First-principles data

According to r2SCAN+rVV10 with HSE06 band edges, a film of Sn(100) on YVO4(110) has an n-type Schottky barrier height of 0.339 eV.